Simulation summary

NaPd₃H₂ (space group Cmmm, No. 65), structure optimized with r2SCAN, axes chosen so that b > a > c
functional: r2SCAN + Boltzmann transport with a constant mean free path
remark: not checked against measurements
transverse ordinary magnetoresistance Δρ/ρ0 (three-axis mean, B × mean free path = 100 T·nm): 0.65 %
transverse ordinary magnetoresistance Δρ/ρ0 (three-axis mean, B × mean free path = 1000 T·nm): 24 %
three-axis-averaged longitudinal orbital magnetoresistance at Bλ = 100 T·nm: 0.35 %
three-axis-averaged longitudinal orbital magnetoresistance at Bλ = 1000 T·nm: 9.8 %

CsCl-type ZrOs, r2SCAN lattice parameters and atomic positions
functional: LAK + Boltzmann transport with a constant mean free path
remark: not checked against measurements
transverse ordinary magnetoresistance Δρ/ρ0 (three-axis mean, B × mean free path = 100 T·nm): 1.2 %
transverse ordinary magnetoresistance Δρ/ρ0 (three-axis mean, B × mean free path = 1000 T·nm): 51 %
three-axis-averaged longitudinal orbital magnetoresistance at Bλ = 100 T·nm: 0.18 %
three-axis-averaged longitudinal orbital magnetoresistance at Bλ = 1000 T·nm: 2.3 %

PtGe₂ (space group Pnnm, No. 58), structure optimized with r2SCAN, axes chosen so that b > a > c
functional: LAK + Boltzmann transport with a constant mean free path
remark: not checked against measurements
transverse ordinary magnetoresistance Δρ/ρ0 (three-axis mean, B × mean free path = 100 T·nm): 1.8 %
transverse ordinary magnetoresistance Δρ/ρ0 (three-axis mean, B × mean free path = 1000 T·nm): 56 %
three-axis-averaged longitudinal orbital magnetoresistance at Bλ = 100 T·nm: 0.65 %
three-axis-averaged longitudinal orbital magnetoresistance at Bλ = 1000 T·nm: 16 %

B2 IrGa, r2SCAN lattice parameters and atomic positions
functional: PBEsol + Boltzmann transport with a constant mean free path
remark: not checked against measurements
transverse ordinary magnetoresistance Δρ/ρ0 (three-axis mean, B × mean free path = 100 T·nm): 2.3 %
transverse ordinary magnetoresistance Δρ/ρ0 (three-axis mean, B × mean free path = 1000 T·nm): 57 %
three-axis-averaged longitudinal orbital magnetoresistance at Bλ = 100 T·nm: 1.3 %
three-axis-averaged longitudinal orbital magnetoresistance at Bλ = 1000 T·nm: 14 %

Y₂MgGe₂ (space group P4/mbm, No. 127), r2SCAN lattice parameters and atomic positions
functional: PBEsol + Boltzmann transport with a constant mean free path
remark: not checked against measurements
transverse ordinary magnetoresistance Δρ/ρ0 (three-axis mean, B × mean free path = 100 T·nm): 2.2 %
transverse ordinary magnetoresistance Δρ/ρ0 (three-axis mean, B × mean free path = 1000 T·nm): 59 %
three-axis-averaged longitudinal orbital magnetoresistance at Bλ = 100 T·nm: 1.1 %
three-axis-averaged longitudinal orbital magnetoresistance at Bλ = 1000 T·nm: 18 %

In₃S₄ (space group Fd-3m, No. 227), r2SCAN lattice parameters and atomic positions
functional: PBEsol + Boltzmann transport with a constant mean free path
remark: not checked against measurements
transverse ordinary magnetoresistance Δρ/ρ0 (three-axis mean, B × mean free path = 100 T·nm): 0.26 %
transverse ordinary magnetoresistance Δρ/ρ0 (three-axis mean, B × mean free path = 1000 T·nm): 12 %
three-axis-averaged longitudinal orbital magnetoresistance at Bλ = 100 T·nm: 0.26 %
three-axis-averaged longitudinal orbital magnetoresistance at Bλ = 1000 T·nm: 9.6 %

Pu2C3-type La₂C₃, r2SCAN lattice parameters and atomic positions
functional: PBEsol + Boltzmann transport with a constant mean free path
remark: not checked against measurements
transverse ordinary magnetoresistance Δρ/ρ0 (three-axis mean, B × mean free path = 100 T·nm): 3.5 %
transverse ordinary magnetoresistance Δρ/ρ0 (three-axis mean, B × mean free path = 1000 T·nm): 84 %
three-axis-averaged longitudinal orbital magnetoresistance at Bλ = 100 T·nm: 1.3 %
three-axis-averaged longitudinal orbital magnetoresistance at Bλ = 1000 T·nm: 21 %

HfCu₂P₂ (space group P-3m1, No. 164), r2SCAN lattice parameters and atomic positions
functional: LAK + Boltzmann transport with a constant mean free path
remark: not checked against measurements
transverse ordinary magnetoresistance Δρ/ρ0 (three-axis mean, B × mean free path = 100 T·nm): 2.7 %
transverse ordinary magnetoresistance Δρ/ρ0 (three-axis mean, B × mean free path = 1000 T·nm): 100 %
three-axis-averaged longitudinal orbital magnetoresistance at Bλ = 100 T·nm: 1.1 %
three-axis-averaged longitudinal orbital magnetoresistance at Bλ = 1000 T·nm: 28 %

Ti2Rh6B (space group Fm-3m), r2SCAN structure
functional: PBEsol + Boltzmann transport with a constant mean free path
remark: not checked against measurements
transverse ordinary magnetoresistance Δρ/ρ0 (three-axis mean, B × mean free path = 100 T·nm): 0.80 %
transverse ordinary magnetoresistance Δρ/ρ0 (three-axis mean, B × mean free path = 1000 T·nm): 34 %
three-axis-averaged longitudinal orbital magnetoresistance at Bλ = 100 T·nm: 0.24 %
three-axis-averaged longitudinal orbital magnetoresistance at Bλ = 1000 T·nm: 5.7 %

Pd₃Ga₇ (space group Im-3m, No. 229), r2SCAN lattice parameters and atomic positions
functional: r2SCAN + Boltzmann transport with a constant mean free path
remark: not checked against measurements
transverse ordinary magnetoresistance Δρ/ρ0 (three-axis mean, B × mean free path = 100 T·nm): 3.4 %
transverse ordinary magnetoresistance Δρ/ρ0 (three-axis mean, B × mean free path = 1000 T·nm): 64 %
three-axis-averaged longitudinal orbital magnetoresistance at Bλ = 100 T·nm: 2.3 %
three-axis-averaged longitudinal orbital magnetoresistance at Bλ = 1000 T·nm: 36 %

C14 Laves phase Li₂Ca (space group P6₃/mmc, No. 194), r2SCAN lattice parameters and atomic positions
functional: HSE06 + Boltzmann transport with a constant mean free path
remark: not checked against measurements
transverse ordinary magnetoresistance Δρ/ρ0 (three-axis mean, B × mean free path = 100 T·nm): 8.0 %
transverse ordinary magnetoresistance Δρ/ρ0 (three-axis mean, B × mean free path = 1000 T·nm): 110 %
three-axis-averaged longitudinal orbital magnetoresistance at Bλ = 100 T·nm: 4.3 %
three-axis-averaged longitudinal orbital magnetoresistance at Bλ = 1000 T·nm: 47 %

Au₂Ga (space group Cmc2₁, No. 36), crystal structure from r2SCAN, cell edges a, c, b in order of increasing length
functional: HSE06 + Boltzmann transport with a constant mean free path
remark: not checked against measurements
transverse ordinary magnetoresistance Δρ/ρ0 (three-axis mean, B × mean free path = 100 T·nm): 3.8 %
transverse ordinary magnetoresistance Δρ/ρ0 (three-axis mean, B × mean free path = 1000 T·nm): 96 %
three-axis-averaged longitudinal orbital magnetoresistance at Bλ = 100 T·nm: 1.8 %
three-axis-averaged longitudinal orbital magnetoresistance at Bλ = 1000 T·nm: 31 %